Simulation summary

DFT-HSE06 run on RbBiSe2 in P63/mmc finished: calculated Eg (direct) = 2.06 eV, calculated energy gap including spin-orbit interaction = 1.15 eV
DFT-HSE06 run on BeB12H12 in C2/c, no. 15 finished: calculated Eg (direct) = 6.94 eV
r²SCAN+rVV10 run on Sc2S3 in P21/m, no. 11 finished: calculated Eg (direct) = 1.61 eV [experiment: Sc2S3 (Fddd): band gap 2.8 eV]
DFT-HSE06 run on Al3BC3 in P-3c1, no. 165 finished: calculated Eg (direct) = 3.13 eV
DFT-HSE06 run on RbCrTiO4 in P21/m, no. 11 finished: calculated Eg (direct) = 3.89 eV
DFT-HSE06 run on CaBe3O4 in Ama2, no. 40 finished: calculated Eg (direct) = 5.91 eV
DFT-HSE06 run on CaSO3 in P63, no. 173 finished: calculated Eg (direct) = 4.12 eV
DFT-r2SCAN run on Nd2HfBO2N3 in Pnma, no. 62 (remark: 4f levels left out) finished: calculated Eg (direct) = 1.51 eV
DFT-HSE06 run on LiSrLa3ZnSb2O12 in R3 finished: calculated Eg (direct) = 5.21 eV, calculated energy gap including spin-orbit interaction = 5.10 eV
DFT-HSE06 run on Be3AlPON4 in P21 finished: calculated Eg (direct) = 7.22 eV
DFT-HSE06 run on Cs4NaSnWO3F9 in P3m1, no. 156 finished: calculated Eg (direct) = 4.49 eV, calculated energy gap including spin-orbit interaction = 4.49 eV
DFT-HSE06 run on CePrF6 in P321, no. 150 (remark: 4f levels left out) finished: calculated Eg (direct) = 4.80 eV
DFT-HSE06 run on CsSnP in P63mc, no. 186 finished: calculated Eg (direct) = 1.03 eV, calculated energy gap including spin-orbit interaction = 1.01 eV
DFT-r2SCAN run on LiP3H2 in P6122, no. 178 finished: calculated Eg (direct) = 2.21 eV
DFT-HSE06 run on Ca3WO6 in P21/c finished: calculated Eg (direct) = 4.91 eV
HSE06+D3 run on Li9CuIn4F24 in R-3, no. 148 finished: calculated Eg (direct) = 3.19 eV, calculated energy gap including spin-orbit interaction = 3.18 eV, theoretical density = 4.06 g/cm³, formation energy ΔEcp relative to the most competing phases = 72 meV per atom